DFT results

Crystal & Space group & Functional & Magnitude of the O quadrupole coupling constant [MHz] & Highest nuclear quadrupole resonance frequency of oxygen [MHz] \\
\hline
trigonal Ti4Sn2CO & P-3m1 & DFT-r2SCAN & 1.18 & 0.354 \\